Simulation summary

Compound; Symmetry; System; Method; Density of states within about 0.2 eV of the Fermi level [states/eV per atom]
fcc palladium; -; (1 1 1) surface, 13.7 Å thick film; DFT-PBE; 2.312
TiMo3N2; Imm2; -; PW91; 0.381